Computed values

Crystal & Symmetry & Case & Method & Remark & Surface energy [J/m2] \\
\hline
SrFeB & P4/nmm & (100) face, 3.7 Å thick layer & HSEsol & doubtful: it includes the strain energy of another functional's geometry & 1.32 \\
LiGaSi$_{2}$O$_{6}$ clinopyroxene & C2/c & (001) face, 5.0 Å thick layer & DFT (r2SCAN) & - & 1.50 \\
FeSb$_{2}$ & Pnnm & (010) face, 12.9 Å thick layer & DFT (PBEsol) & doubtful & 1.23 \\
YNiCuSi$_{2}$ & I$\bar{4}$m2 & (100) face, 7.9 Å thick layer & r²SCAN+rVV10 & - & 2.08 \\
Ba$_{6}$PtS$_{5}$ & C2/m & (010) face, 13.4 Å thick layer & DFT (r2SCAN) & - & 0.73 \\
Y$_{3}$PSb$_{2}$ & I4/mmm & (100) face, 4.2 Å thick layer & DFT (PBEsol) & - & 1.05 \\
CoAu2Zn5 & I4/mmm & (100) surface, 5.9 Å film & DFT-LDA & doubtful: it includes the strain energy of another functional's geometry & 1.89 \\
LaYO$_{4}$ & Cm & (010) face, 7.9 Å thick layer & DFT (PBEsol) & - & 1.07 \\